First-principles data

| crystal | space group | functional | result |
|---|---|---|---|
| CrRhAl5 | P4/mmm | r2SCAN | NN Rh–Al separation 2.49 angstrom; d_NN(Al–Al) 2.76 angstrom; NN Cr–Al separation 2.76 angstrom |
| EuSeO3 | Pnma | r2SCAN | valence band effective density of states N_v at 300 K 2.5e+21 per cm³; splitting between the top valence band and the next same-spin band 0.00 eV |
| Ti6PtBi2 | P-62m | r2SCAN | density of states at the Fermi energy including spin-orbit interaction 0.63 per eV per atom |
| triclinic MnV2TeO7 | P-1 | r2SCAN+U | opposite-spin valence band edge below the VBM 1.94 eV; opposite-spin CBM relative to the overall CBM 0.87 eV |
| Rb2YCl5 | Pnma | r2SCAN+rVV10 | principal EFG component V_zz at the Rb site 2.15 ×10²¹ V/m²; Rb-site field-gradient asymmetry parameter 0.92; absolute value of the nuclear quadrupole coupling constant of rubidium 6.94 MHz; highest ν_NQR(Rb) 3.93 MHz; principal EFG component V_zz at the Y site -4.50 ×10²¹ V/m²; Y-site field-gradient asymmetry parameter 0.09 |
| Sr2Ag3ZnGa4 | P-4m2 | r2SCAN | V/N 21.5 Å3/atom |
| TiFePtZn | F-43m | r2SCAN + SOC | magnetocrystalline anisotropy K -4.46 MJ/m³; magnetocrystalline energy -1.6 meV per magnetic atom |
| monoclinic PbIn2ThTe4 | P2/m | r2SCAN+rVV10 | E above hull 50 meV atom⁻¹; cohesive energy (E_coh) 3.81 eV per atom; ρ 6.93 g/cc; formation enthalpy with spin-orbit coupling -0.688 eV per atom |
| orthorhombic Cs2IrS2 | Immm | r2SCAN+rVV10 | E above hull 50 meV atom⁻¹; cohesive energy (E_coh) 3.97 eV per atom; ρ 6.15 g/cc; formation enthalpy with spin-orbit coupling -0.911 eV per atom; density of states at the Fermi energy including spin-orbit interaction 0.50 per eV per atom |
| cubic LaYIr4 | F-43m | r2SCAN | lanthanum 5d occupation number per atom 2.4; La 5d-band center vs. E_F (occupied states) -3.05 eV; lanthanum 4f occupation number per atom 0.3; La 4f-band center vs. E_F (occupied states) -2.08 eV; yttrium 4d occupation number per atom 2.0; Y 4d-band center vs. E_F (occupied states) -3.02 eV |
| Zr5Ge2Si2 | Cmce | r2SCAN | average interband dielectric loss factor ε″ over the 800–2500 nm band 30 |
| orthorhombic ScB2C | Pbam | r2SCAN | ρλ product along the least favorable axis 27.5 ×10⁻¹⁶ Ω m² |
| orthorhombic La5YIn6 | Immm | r2SCAN | imaginary part of the interband dielectric function at 3 eV 9.8; imaginary part of the interband dielectric function at 5 eV 5.0 |
| tetragonal Sr2NiSbO6 | I4/m | r2SCAN+U | electron effective mass m* 2.30 m_e |
| triclinic C8H8Ag2N6O11Zn | P-1 | r2SCAN+rVV10 | CB effective mass m_e* at 3° from the a* direction 8.5 m_e; effective electron mass along a direction 3° from [010] 18 m_e |
| Cs2NaVSe4 | P21/m | r2SCAN+rVV10 | electron effective mass m* 3.70 m_e |